crystal & space group & system & method & result & experimental value \\
\hline
aluminum antimonide & P42/mnm & - & GW (G₀W₀@LDA) & calculated bandgap 1.1 eV & AlSb (zincblende, F-43m): band gap 1.6 eV (0 K) \\
Ga4AlAs2Sb3 & Cm & - & GAM & formation energy -0.1 eV/atom & - \\
Mg2SnSiN4 & I-42m & at p = 8 GPa & TASK & calculated bandgap 2.7 eV & - \\
YSc3O8 & Cm & (010)-plane biaxial strain: +1.6% & r2SCAN & ε_s 13 & - \\